DFT results

Q: What does SevenNet-l3i5 (machine-learned potential) give for Nb2VMoC4 [R3m]?
A: The enthalpy of formation is -0.3 eV/atom.

Task: estimate the HSE06 result for tetragonal La<sub>2</sub>SbSe [P4/mmm, no. 123] (remark: doubtful: it includes the strain energy of another functional's geometry).
Answer: enthalpy of formation -1.9 eV/atom